First-principles data

GaInSSe [#160]; DFT-LDA; minimum optical phonon frequency ω_min at the Γ point (imaginary modes negative): 54.67 cm⁻¹